Simulation summary

formula; space group; functional; remark; YZnIn₂–YCdIn₂ mixing energy (P4/mmm endmembers as reference) [meV per atom]
monoclinic Y₃Zn₂CdIn₆; C2/m; DFT-LDA; doubtful: it includes the strain energy of another functional's geometry; 3.242